Simulation summary

Calculations on gaseous GeMe3(CF3) (name: trimethyl(trifluoromethyl)germane) with binary-encounter-Bethe (BEB) theory on G0W0 levels//ωB97X-D3(BJ) (remark: not checked against measurements) yield a total electron-impact ionization cross section at 12 eV of 0.218 Å², a total electron-impact ionization cross section at 15 eV of 1.22 Å², a total electron-impact ionization cross section at 20 eV of 4.64 Å², a total electron-impact ionization cross section at 30 eV of 10.3 Å², a total electron-impact ionization cross section at 50 eV of 15.5 Å² and a total electron-impact ionization cross section at 70 eV of 17.0 Å².
With binary-encounter-Bethe (BEB) theory on G0W0 levels//ωB97X-D3(BJ), we obtain for gaseous TiCl2(NH2)2 (name: diamidodichlorotitanium) (remark: not checked against measurements) a total electron-impact ionization cross section at 12 eV of 0.433 Å², a total electron-impact ionization cross section at 15 eV of 2.72 Å², a total electron-impact ionization cross section at 20 eV of 6.52 Å², a total electron-impact ionization cross section at 30 eV of 11.5 Å², a total electron-impact ionization cross section at 50 eV of 15.5 Å² and a total electron-impact ionization cross section at 70 eV of 16.3 Å².
With binary-encounter-Bethe (BEB) theory on G0W0 levels//ωB97X-D3(BJ), we obtain for gaseous MeOCH2CH2OMe (name: 1,2-dimethoxyethane) (remark: not checked against measurements) a total electron-impact ionization cross section at 12 eV of 0.308 Å², a total electron-impact ionization cross section at 15 eV of 1.44 Å², a total electron-impact ionization cross section at 20 eV of 4.42 Å², a total electron-impact ionization cross section at 30 eV of 9.32 Å², a total electron-impact ionization cross section at 50 eV of 13.7 Å² and a total electron-impact ionization cross section at 70 eV of 14.9 Å².
Calculations on gaseous SiH3(OSiMe3) (name: (trimethylsiloxy)silane) with binary-encounter-Bethe (BEB) theory on G0W0 levels//ωB97X-D3(BJ) (remark: not checked against measurements) yield a total electron-impact ionization cross section at 12 eV of 0.270 Å², a total electron-impact ionization cross section at 15 eV of 1.97 Å², a total electron-impact ionization cross section at 20 eV of 6.43 Å², a total electron-impact ionization cross section at 30 eV of 12.7 Å², a total electron-impact ionization cross section at 50 eV of 17.6 Å² and a total electron-impact ionization cross section at 70 eV of 18.5 Å².